We ran RPBE//rev-vdW-DF2 on the reaction W(N(CH3)2)* → W(CH3NCH2)* + H* on Si-terminated tetragonal WSi2(112) (remark: this method puts whole depositions too far uphill) and found that its ΔE_rxn (species adsorbed separately) is -0.02 eV.
When the H-transfer step from adsorbed CH2C(C)OH to the Cu(111) surface, CH2C(C)OH* → CHC(C)OH* + H* is calculated with RPBE//rev-vdW-DF2 (remark: not checked against measurements), the ΔE_rxn (species adsorbed separately) is 1.06 eV.